DFT results

PdPtAuAl (P4mm)
functional: DFT-r2SCAN
remark: metallic, and in good metals electrons carry most of the heat
B/G: 3.51
longitudinal speed of sound: 4.17 km s⁻¹
S-wave velocity VS: 1.90 km s⁻¹
mean sound velocity vm: 2.14 km s⁻¹
θD: 257 K
theoretical minimum κL: 0.72 W/(m K)

Ge5Ho2Ru3 (Ibam)
functional: DFT-r2SCAN
remark: metallic, and in good metals electrons carry most of the heat
B/G: 1.97
longitudinal speed of sound: 5.16 km s⁻¹
S-wave velocity VS: 2.84 km s⁻¹
mean sound velocity vm: 3.16 km s⁻¹
θD: 364 K
theoretical minimum κL: 0.90 W/(m K)